Computed values

crystal & case & method & remark & result \\
\hline
AlN(0001), with NH2 on three in four of the top Al atoms and NH3 on the rest, carrying the product of N-H* + MoCp2H2 → N-MoH2(C5H5)* + CpH & H2 adsorbed, 1.00 nm² cell & transition-state theory on optB88-vdW//r2SCAN+rVV10 & not checked against measurements; the polar slab has an unscreened field; the precursor's own reaction is doubtful & Arrhenius activation energy for molecular desorption (250 °C) 0.02 eV; log10(k$_{des}$/s⁻¹) for molecular desorption at 150 °C 12.8; log10(k$_{des}$/s⁻¹) for molecular desorption at 250 °C 12.8; log10(k$_{des}$/s⁻¹) for molecular desorption at 350 °C 12.8; log10(k$_{des}$/s⁻¹) for molecular desorption at 450 °C 12.8 \\
amorphous Si3N4 with 4.3 NH2 and 4.3 NH per nm² & reaction NH2* + HexSH → C6H13S* + NH3 (HexSH = hexanethiol), 1.16 nm² cell, gas at 10 Pa & transition-state theory on r2SCAN+rVV10 & not checked against measurements; its edge-sharing tetrahedra may be unusually reactive; one patch of a glass that a learned potential made; the slab has a lower form & Arrhenius-form activation energy for release of the gaseous product from the surface at 250 °C 0.43 eV; log10 of the prefactor of desorption of the gaseous product in s⁻¹ at 250 °C 14.9; log10 of the rate coefficient for desorption of the gaseous product in s⁻¹ at 250 °C 10.7 \\
W (110), bare & reaction HfCl4 → HfCl3* + Cl* at a full inhibitor layer of butylsilane (bound by SiH3(nBu) → SiC4H11* + ½ H2; 4.7 per nm²), less one molecule per cell,, 10 Pa gas pressure, 1.48 nm² cell & transition-state theory on r2SCAN+rVV10 & not checked against measurements; from a constrained structure, not a true saddle; the reference layer relaxed to a lower form; the top may be a constrained point on the way into the layer; with estimated vibrations & log10 of the frequency factor for reaction of the adsorbed molecule in s⁻¹ at 250 °C 12.1; base-10 logarithm of the unimolecular rate constant from the adsorbed state in s⁻¹ at 250 °C 5.6 \\
Cu (111), bare & reaction Ru(tmm)(CO)3 → Ru(tmm)(CO)2* + CO* (Ru(tmm)(CO)3 = tricarbonyl(trimethylenemethane)ruthenium) at a full inhibitor layer of CF3COOH (bound by CF3COOH → C2O2F3* + ½ H2; 6.1 per nm²), 10 Pa gas pressure, 1.48 nm² cell & transition-state theory on r2SCAN+rVV10 & not checked against measurements; a surface atom is drawn up, over an unknown barrier; an unconfirmed saddle; with estimated vibrations & log10 of the frequency factor for reaction of the adsorbed molecule in s⁻¹ at 250 °C 12.6; base-10 logarithm of the unimolecular rate constant from the adsorbed state in s⁻¹ at 250 °C -8.7 \\
amorphous MoO3 with 4.1 OH per nm² (a model of molybdenum's native oxide), carrying the product of O-H* + MoO2(acac)2 → O-MoO2(acac)* + Hacac & reaction MoO2(acac)* + H2 → MoHO2* + Hacac, slab cell with a surface area of 1.46 nm² & r2SCAN+rVV10 & not checked against measurements; from a constrained structure, not a true saddle; one patch of a glass that a learned potential made; the precursor's own reaction is doubtful & activation energy from the adsorbed state 1.47 eV; apparent activation energy relative to the separated reactants 1.39 eV \\
4H-SiC(0001), with one OH on each top Si atom & (cyclopentadienyl)tris(dimethylamido)hafnium adsorbed, 0.98 nm² cell & optB88-vdW//r2SCAN+rVV10 & not checked against measurements; on the hexagonally stacked one of this polytype's two terraces & molecular adsorption energy (negative if bound) -0.98 eV \\
amorphous HfO2 with 6.7 OH per nm² & reaction O-H* + GaCl3 → O-GaCl2* + HCl at a full inhibitor layer of aniline (bound by aniline + OH* → C6H6N* + H2O; 4.2 per nm²), 1.19 nm² cell, gas at 10 Pa & transition-state theory on optB88-vdW//r2SCAN+rVV10 & not checked against measurements; one patch of a glass that a learned potential made; with estimated vibrations & base-10 logarithm of the unimolecular rate constant from the adsorbed state in s⁻¹ at 250 °C -1.8 \\
methylated amorphous SiO$_2$ with 2.8 Si-CH$_3$/nm² and 1.4 OH/nm² (model of SiOCH) & bis(N,N'-diisopropylacetamidinato)cobalt adsorbed on a full inhibitor layer of (dimethylamino)trimethylsilane (bound by SiMe3(NMe2) + H* → SiC3H9* + C2H7N; 0.7 per nm²), slab cell with a surface area of 1.45 nm² & transition-state theory on rev-vdW-DF2//r2SCAN+rVV10 & not checked against measurements; one patch of a glass that a learned potential made; the slab may have a lower form; with estimated vibrations & log10(k$_{des}$/s⁻¹) for molecular desorption at 150 °C 12.5 \\
(110) face of molybdenum with a half monolayer of atomic oxygen adsorbed in threefold hollow positions (2×1 periodicity) & MoCl5 adsorbed on a full inhibitor layer of butanethiol (bound by BuSH → C4H9S* + ½ H2; 5.0 per nm²), less one molecule per cell,, slab cell with a surface area of 1.82 nm² & optB88-vdW//r2SCAN+rVV10 & not checked against measurements; the adsorbed precursor is ionized, so this holds only at about one per cell; the reference layer relaxed to a lower form & molecular adsorption energy (negative if bound) -1.54 eV \\
clean TiN (100) facet & reaction NiCp2 → Ni(C5H5)* + C5H5* (NiCp2 = bis(cyclopentadienyl)nickel), slab cell with a surface area of 1.16 nm² & optB88-vdW//r2SCAN+rVV10 & not checked against measurements & energy of the adsorbed products relative to the separated reactants -3.22 eV \\
Ru (0001), bare & reaction Ru(tmm)(CO)3 → C7H5O3Ru* + H* (by C-H scission; Ru(tmm)(CO)3 = tricarbonyl(trimethylenemethane)ruthenium) at a full inhibitor layer of octylphosphonic acid (bound by OctPO3H2 → PC8H18O3* + ½ H2; 5.7 per nm²), less one molecule per cell,, 10 Pa gas pressure, 1.57 nm² cell & transition-state theory on r2SCAN+rVV10 & not checked against measurements; from a constrained structure, not a true saddle; the reference layer relaxed to a lower form; with estimated vibrations & Arrhenius activation energy at 250 °C, relative to the adsorbed state 3.32 eV; log10 of the frequency factor for reaction of the adsorbed molecule in s⁻¹ at 250 °C 12.5; base-10 logarithm of the unimolecular rate constant from the adsorbed state in s⁻¹ at 250 °C -19.6; log10 of the reaction probability at 250 °C -32.6 \\
(0001) facet of wurtzite-type ZnO bearing 5.6 bridging hydroxyl (OH) groups per square nanometer & HfCl4 adsorbed on a full inhibitor layer of aniline (bound by aniline + OH* → C6H6N* + H2O; 4.9 per nm²), less one molecule per cell,, 10 Pa gas pressure, 1.44 nm² cell & transition-state theory on HSE06-D3(BJ)//r2SCAN+rVV10 & not checked against measurements; the polar slab has an unscreened field; with estimated vibrations & log10 of the fractional coverage of physisorbed or chemisorbed intact molecules in equilibrium with the gas at 250 °C, not counting reactions -6.6 \\
silicon (100)-(2×1) surface in which every dimer carries one NH$_2$ group and one hydrogen atom (NH$_2$ always on the same side of the row) & reaction N-H* + MoCl5 → N-MoCl4* + HCl, slab cell with a surface area of 1.18 nm² & rev-vdW-DF2//r2SCAN+rVV10 & r2SCAN+rVV10 missed its lab check on barriers; a higher saddle may lie on the way; the saddle covers only part of the step; the saddle may be that of another motion & apparent activation energy relative to the separated reactants -1.14 eV \\
a-Al$_2$O$_3$ (7.2 OH/nm²) & trimethylindium adsorbed on a full inhibitor layer of aniline (bound by aniline + OH* → C6H6N* + H2O; 4.5 per nm²), slab cell with a surface area of 1.11 nm² & transition-state theory on ωB97M-V//r2SCAN+rVV10 & not checked against measurements; one patch of a glass that a learned potential made; the slab has a lower form; with estimated vibrations & Arrhenius activation energy for molecular desorption (250 °C) 0.43 eV; log10(k$_{des}$/s⁻¹) for molecular desorption at 150 °C 11.2; log10(k$_{des}$/s⁻¹) for molecular desorption at 250 °C 12.2; log10(k$_{des}$/s⁻¹) for molecular desorption at 350 °C 12.8 \\
Pt (111), bare & reaction C6H15O3Si* → C6H14O3Si + H* at a full inhibitor layer of trimethoxy(propyl)silane (bound by Si(nPr)(OMe)3 → SiC6H15O3* + ½ H2; 1.8 per nm²), slab cell with a surface area of 1.67 nm² & transition-state theory on r2SCAN+rVV10 & this method missed its lab check on layers' densities and losses; the loss may only thin the layer & log10 of the site-normalised net rate (s⁻¹) at 150 °C, parallel reactions not considered -1.4; log10 of the site-normalised net rate (s⁻¹) at 250 °C, parallel reactions not considered 3.0; log10 of the site-normalised net rate (s⁻¹) at 350 °C, parallel reactions not considered 5.9; log10 of the site-normalised net rate (s⁻¹) at 450 °C, parallel reactions not considered 7.9 \\
bare TaN(100) (cubic, distorted) & reaction pyridine → C5H4N* + H* (by C-H scission, on the surface's metal atoms), slab cell with a surface area of 1.54 nm² & optB88-vdW//r2SCAN+rVV10 & r2SCAN+rVV10 missed its lab check on barriers; a structure isn't fully relaxed; its electronic state is in doubt; the ideal slab's distortion is peculiar to this cell & activation energy from the adsorbed state 1.22 eV; apparent activation energy relative to the separated reactants -1.05 eV \\
amorphous TiO$_2$ surface with an OH density of 4.1 nm⁻² and chemisorbed O-MoH(C$_5$H$_5$)$_2$* formed when MoCp2H2 reacts at O-H* and releases H$_2$ & reaction MoH(C5H5)2* + H2 → MoH2(C5H5)* + CpH, slab cell with a surface area of 1.46 nm² & optB88-vdW//r2SCAN+rVV10 & not checked against measurements; a lower path may exist; one patch of a glass that a learned potential made; the reference surface relaxed to a lower form; the surface rearranged as it relaxed & apparent activation energy relative to the separated reactants 1.55 eV \\
clean (010) surface of orthorhombic NiSi (Pnma, b < a and b < c) & reaction Ru(dmbd)(CO)3 → C9H9O3Ru* + H* (by C-H scission; Ru(dmbd)(CO)3 = tricarbonyl(2,3-dimethylbutadiene)ruthenium), 10 Pa gas pressure, 1.13 nm² cell & transition-state theory on r2SCAN+rVV10 & this method missed its lab check on sticking probabilities; a lower path may exist; a lower, reacted state exists; includes a rearrangement of the surface; the slab has a lower form & Arrhenius activation energy at 250 °C, relative to the adsorbed state 1.21 eV; log10 of the frequency factor for reaction of the adsorbed molecule in s⁻¹ at 250 °C 14.5; base-10 logarithm of the unimolecular rate constant from the adsorbed state in s⁻¹ at 250 °C 2.8 \\
Ir (111), bare & MoO2Cl2 adsorbed on a full inhibitor layer of (dimethylamino)trimethylsilane (bound by SiMe3(NMe2) → SiC5H14N* + ½ H2; 1.9 per nm²), 10 Pa gas pressure, 1.59 nm² cell & transition-state theory on rev-vdW-DF2//r2SCAN+rVV10 & not checked against measurements; with estimated vibrations & log10 of the fractional coverage of physisorbed or chemisorbed intact molecules in equilibrium with the gas at 400 °C, not counting reactions -9.9 \\
OH-terminated a-WO$_3$ (4.1 OH/nm²) as a model for tungsten native oxide & reaction Mo(cht)(CO)3 → Mo(cht)(CO)2* + CO (Mo(cht)(CO)3 = tricarbonyl(cycloheptatriene)molybdenum), 10 Pa gas pressure, 1.46 nm² cell & transition-state theory on rev-vdW-DF2//r2SCAN+rVV10 & this method missed its lab check on sticking probabilities; a structure isn't fully relaxed; one patch of a glass that a learned potential made; the path was followed in a higher electronic state & Arrhenius activation energy at 250 °C, relative to the adsorbed state 1.73 eV; base-10 logarithm of the unimolecular rate constant from the adsorbed state in s⁻¹ at 250 °C -3.0; log10(k$_{rev}$/s⁻¹) at 250 °C 9.2; log10 of the reaction probability at 250 °C -14.6 \\
Cu2O(100) with 5.6 bridging OH per nm² (a model of copper's native oxide), carrying the product of O-H* + RuCpEt(CO)2 → O-RuEt(CO)2* + CpH & H2 adsorbed, 1.43 nm² cell & optB88-vdW//r2SCAN+rVV10 & not checked against measurements; the precursor's own reaction is doubtful & molecular adsorption energy (negative if bound) -0.08 eV \\
Si$_{0.5}$Ge$_{0.5}$(100) with OH on each dimer's Si and H on its Ge, on alternate sides of the row & reaction MoCl5 → MoCl4* + Cl* (opening one of the surface's Si-Ge bonds), 10 Pa gas pressure, 1.22 nm² cell & transition-state theory on rev-vdW-DF2//r2SCAN+rVV10 & this method missed its lab check on sticking probabilities; one random arrangement of the alloy; the product can fall back, so it assumes a further step that takes 1 s; with estimated vibrations & log10 of the site-normalised net rate (s⁻¹) at 150 °C, parallel reactions not considered 0.0; log10 of the site-normalised net rate (s⁻¹) at 250 °C, parallel reactions not considered 1.9; log10 of the site-normalised net rate (s⁻¹) at 350 °C, parallel reactions not considered 0.7; log10 of the site-normalised net rate (s⁻¹) at 450 °C, parallel reactions not considered -1.4 \\
clean CoSi$_2$(111) surface with Si-Co-Si trilayer termination & MoCl5 adsorbed on a full inhibitor layer of butanethiol (bound by BuSH → C4H9S* + H*; 3.6 per nm²), less one molecule per cell,, slab cell with a surface area of 1.10 nm² & r2SCAN+rVV10 & - & nearest-neighbour distance from the molecule's Cl to surface Si 2.23 Å; Δz of the precursor's Mo from the undisturbed layer's top heavy atom, positive above it -3.8 Å; q$_{Bader}$ of the adsorbed molecule -1.75 e \\
Rh (111), bare & reaction MoO2Cl2 → MoO2Cl* + Cl* at a full inhibitor layer of butanethiol (bound by BuSH → C4H9S* + ½ H2; 7.0 per nm²), slab cell with a surface area of 0.99 nm² & r2SCAN+rVV10 & an inhibitor lifts off the surface, over an unknown barrier; an unconfirmed saddle; includes a rearrangement of the surface; r2SCAN+rVV10's magnetism here may be an artefact; the inhibitors move aside, over an unknown barrier & Bader net atomic charge of the reacting Rh at the saddle point 0.13 e; Bader net atomic charge of the reacting Mo at the saddle point 2.37 e; Bader net atomic charge of the reacting Cl at the saddle point -0.75 e \\